Computed values

crystal, space group, system, method, remark, result
hydrogenated amorphous silicon (a-Si:H) containing 10% hydrogen (H12Si108 supercell), -, "one CO molecule, most stable site in a single supercell, center 2.63 Å from the nearest unperturbed host atom, shortest guest–host distance d(O–H) = 2.65 Å", rev-vdW-DF2 on r2SCAN+rVV10 geometries, "not checked against measurements; a learned potential made the glass; for the intact gas, which may also react with the glass", E(host + dissolved gas) − E(host) − E(free gas) -0.35 eV
otherwise H-terminated Si(001)-(2×1) with rebonded SB steps, -, "reaction AsH2C(CH3)3(g) → AsHC(CH3)3* + H* (dissociative adsorption) at the two atoms of the upper terrace's last dimer (bare Si and bare Si), surface cell area 4.73 nm²", HSE06-D3(BJ)//r2SCAN+rVV10, not checked against measurements, "adsorption energy of the reactant before it reacts (negative values mean binding) -1.40 eV; reaction energy ΔE, separated reactants → product -2.71 eV"
Sn on W's site in free-standing monolayer 2H-WS2, -, -, rev-vdW-DF2, such values missed their lab check, trap level Et − Ev (2-/-) 1.89 eV; trap depth Ec − Et (2-/-) -0.03 eV; vacuum-aligned ε(-1/-2) -4.04 eV
gas-phase reaction ZrI4 + H2O → ZrI3(OH) + HI, -, -, CCSD(T)//PBE0-D3(BJ), not checked against measurements, ΔrH(298 K) 9.3 kJ mol⁻¹
parallel-stacked MoSe2-on-WSe2 heterobilayer in the AbA CaC configuration, -, "stacking labeled bottom to top, anions in uppercase, strained to a common lattice constant, applied out-of-plane field D/ε0, positive upward, fixed atomic positions", DFT (LDA), not checked against measurements, total energy referenced to the AbA BcB-stacked structure (both at -2 V/nm) 3.11 meV per unit cell; total energy referenced to the AbA BcB-stacked structure (both at -1 V/nm) 2.42 meV per unit cell; total energy referenced to the AbA BcB-stacked structure (both at -0.4 V/nm) 2.01 meV per unit cell; total energy referenced to the AbA BcB-stacked structure (both at 0 V/nm) 1.74 meV per unit cell; total energy referenced to the AbA BcB-stacked structure (both at 0.4 V/nm) 1.46 meV per unit cell; total energy referenced to the AbA BcB-stacked structure (both at 1 V/nm) 1.05 meV per unit cell
the gas-phase reaction ZnCl(hfac) → ZnCl + hfac, -, hfac: hexafluoroacetylacetonato, a collision-limit estimate on ωB97M(2)//PBE0-D3(BJ), not checked against measurements, upper bound on log10(k∞/s⁻¹) at 200 °C -26.5; upper bound on log10(k∞/s⁻¹) at 300 °C -18.4; upper bound on log10(k∞/s⁻¹) at 400 °C -12.8
NiSi, "Pnma, #62", substitutional molybdenum on the silicon site, LAK + defect scattering theory, not checked against measurements, isotropic average of the dilute-limit defect resistivity per at.% 49.6 μΩ cm per at.%
the aqueous cleavage of the Si-O bond of Si(OH)2F-OSi(OH)3 (a cluster model of SiO2) by OH⁻, -, "3 further explicit waters, etchant at 1 mol/L, associative path", DLPNO-CCSD(T)/CBS//B3LYP-D4 plus ωB97M-V/SMD solvation, this method missed its lab check, Gibbs free energy of the reactant complex relative to the separated reactants at 25 °C -32.8 kJ mol⁻¹; free energy of TS1 (Si–O formation with H transfer) relative to the isolated reactants at 25 °C -0.1 kJ mol⁻¹; ΔG(separated reactants → intermediate adduct) at 25 °C -38.2 kJ mol⁻¹; Gibbs free energy of TS2 (Si–O bond cleavage) relative to the separated reactants at 25 °C 6.0 kJ mol⁻¹; ΔG of the product complex vs. separated reactants (25 °C) -16.9 kJ mol⁻¹